{"formula": "wurtzite GaN", "case": "Sn_Ga-S_N associate", "xc": "HSE06 hybrid DFT", "double donor level (+/2+) above E_v [eV]": 3.04, "double donor level (+/2+) below E_c [eV]": 0.15}